Computed values

Crystal, Symmetry, Case, Functional, Remark, Result
diamond cubic Si, Fd-3m, "Te on Si's site next to Te on Si's site, net spin 0 μB at charge +2 and 1 μB at charge +1", r2SCAN, it has rearranged away from the named sites; depends on the cell's size; such energies were too low in their lab check, "photon energy of vertical emission on electron capture at charge +2, if radiative 0.27 eV; E_opt (vertical), electron photoionization to the conduction band from charge +1 0.33 eV; vertical transition energy for radiative hole capture, initial charge state +1 0.45 eV; vertical absorption energy for exciting a valence band electron to the defect at charge +2 0.50 eV"
HfZrO4, Pc, "Al on Zr's site next to Ti on Hf's site, polar orthorhombic phase, Hf and Zr in alternate (001) planes, charge -2, spin 1/2, about C1 symmetry, nucleus: Ti with 6 O at 2.02 to 2.20 Å, part of the defect and with the most spin", HSE06, -, net spin within the atom's Voronoi cell 0.900 electrons; s contribution to the site's PAW-sphere spin magnetisation 0.006 electrons; integrated p spin density inside the atomic PAW sphere 0.006 electrons; d contribution to the site's PAW-sphere spin magnetisation 0.869 electrons
protonolysis reaction SiH₂ClOH(g) + H₂O(g) → SiH₂(OH)₂(g) + HCl(g), -, -, ωB97M-V//ωB97X-D3(BJ), this method missed its lab check on activation energies, activation enthalpy at 298 K relative to the separated reactants on the singlet surface 61.8 kJ mol⁻¹
OH-terminated α-cristobalite SiO₂(101) with 4.9 single Si-OH groups per nm², -, "loss peak (mostly the umbrella of CH3 bonded to Si) in the infrared difference spectrum (after less before, reacting groups only, field normal to the surface, 20 cm-1 line width) of the step O-SiMe3* + AlMe2(OiPr) → O-AlMe(OiPr)* + SiMe4 (earlier: SiMe3(NMe2) binds at O-H and loses NMe2 as HNMe2), cell area 1.6 nm²", r2SCAN+rVV10, such values missed their lab check in r2SCAN+rVV10; the product may have lower forms, harmonic normal-mode frequency 1274 cm-1
surface-fluorinated monoclinic HfO₂(1̄11) (F coverage: 18.3 atoms/nm²), -, "ligand transfer F* + SnCl2 → Cl* + SnFCl, which hands Cl to a top Hf atom (originally bonded to 5 F and 3 O), 1.31 nm² surface cell", r2SCAN+rVV10, "the saddle covers only part of the step; the starting site has a lower form; the surface is metastable, as it has a lower form", "Cl-Hf separation at the saddle point (bond formed in the reaction) 2.78 Å; Sn-F separation at the saddle point (bond formed in the reaction) 3.08 Å; tin-chlorine distance in the transition-state geometry, for the bond that breaks 3.68 Å; fluorine-hafnium distance in the transition-state geometry, for the bond that breaks 2.24 Å; lower bound on the magnitude of the transition-state imaginary frequency 33 cm-1"
amorphous Ga2O3, -, "O atom (bonded to 3 Ga at 1.86 to 1.92 Å) (the lower in coupling of 2 such), defect-free, quenched sample 7", r2SCAN with semicore states, such values missed their lab check; a learned potential made the glass, NQCC C_Q for ¹⁷O 6.48 MHz
La in place of Hf paired with a vacancy of O at the 180° domain wall on (100) in polar orthorhombic (Pca21) HfO2, -, "with the tetragonal pattern reversed and the polar layers in register, charge +1, defect at (0, 0, 0) and (-0.25, -0.25, 0.25) of the non-polar parent's cell, 3-fold O site, one defect per 51 Å² of wall", r2SCAN+rVV10, "not checked against measurements; the wall slides freely from some places; the wall is held partway through a step, so it depends on the defects' spacing; uncorrected for its images' field, which can attract the wall", "defect binding energy at the domain wall, where positive values favour binding 1.074 eV"
protonolysis reaction WO(NH₂)Cl₃(g) + NH₃(g) → WO(NH₂)₂Cl₂(g) + HCl(g), -, -, PBE0-D3(BJ) on a saddle from the learned potential OrbMol-v2, not checked against measurements; DFT didn't confirm this saddle, Eel(TS) − ΣE_el(isolated reactants) for the singlet path 7.8 kJ mol⁻¹
SiF₃N(CH₃)₂* on Si-terminated ZrSi₂(021) (c < a < b), -, -, rev-vdW-DF2, this method missed its lab check on binding energies, "harmonic-oscillator adsorption free energy at 10 Pa, 200 °C 0.76 eV; harmonic-oscillator adsorption free energy at 10 Pa, 300 °C 1.01 eV; harmonic-oscillator adsorption free energy at 10 Pa, 400 °C 1.26 eV"
wurtzite AlN, P63mc, "Ge on Al's site next to Mg on Al's site, charge -1, spin 1/2, about C1 symmetry, nucleus: Al with 4 N at 1.83 to 1.91 Å, 3.21 Å from the atom with the most spin", HSE06, this charge is never the stable one, ²⁷Al quadrupolar coupling constant -4.75 MHz; asymmetry of the EFG tensor 0.37; net spin within the atom's Voronoi cell 0.010 electrons; s contribution to the site's PAW-sphere spin magnetisation 0.001 electrons; integrated p spin density inside the atomic PAW sphere 0.002 electrons; d contribution to the site's PAW-sphere spin magnetisation 0.002 electrons
adsorbed MoO(OH)Cl₂ on the Mo–Si-terminated t-MoSi₂(110) surface (t = tetragonal), -, -, rev-vdW-DF2, this method missed its lab check, "E_form using solid Mo and HCl, H₂O and H₂ gases as references -4.41 eV"
HfO₂/SiO₂ on strained Si₀.₇₅Ge₀.₂₅(001) with the in-plane lattice constant of Si, -, Si atom (bonded to 1 O at 1.66 Å and 3 Si at 2.38 to 2.47 Å; 2.0 Å from the defect's centre; 0.4 Å into the Si0.75Ge0.25 from the Si0.75Ge0.25/SiO2 interface at the channel's upper face) at an O vacancy with added F (charge -1; 0.6 Å into the amorphous SiO2 from the Si0.75Ge0.25/SiO2 interface at the channel's upper face) in a stack, PBEsol ΔSCF on HSE06 geometries, atoms' shifts narrowly missed their lab check; one small model of the interface; the alloy is an ordered stand-in; the frozen core made Si's shifts 12% too large in test molecules, "Si 2p core-level shift (CLS) referenced to the same atom in the defect-free cell -1.08 eV; Si 2p chemical shift due to initial-state effects, relative to the same atom in the defect-free system -0.68 eV; screening part of the defect-induced Si 2p core-level shift (same atom, with vs. without the defect) -0.40 eV"